Calculated properties

We ran HSE06 on HgGe5Si2As2 (I-4m2) and found that its computed VBM–CBM gap is 0.0 eV.
When Li2CdZn2Ge3P4S4 (P-4) is calculated with HSE06, the computed VBM–CBM gap is 2.2 eV.
We ran r2SCAN on the (331) surface of LiNbIr6 (Fm-3m) and found that its surface energy is 2.6 J m-2.
We ran r²SCAN+rVV10 on Tb3HfS6 (P21/m) and found that its mass per unit volume is 6.94 g/cm3, its decomposition energy ΔEd (compound minus competing phases) is 24 meV atom⁻¹ and its DOS(EF) is 0.24 per eV per atom.